{"formula": "GaAl₂InAs₂Sb₂", "sg": "P1, #1", "xc": "r²SCAN", "atomic volume [Å^3/atom]": 27.2}
{"formula": "Ag₂SiSTe₂", "sg": "Cmc2₁, #36", "xc": "GGA-PBEsol", "formation energy from the elements [eV atom⁻¹]": -0.11}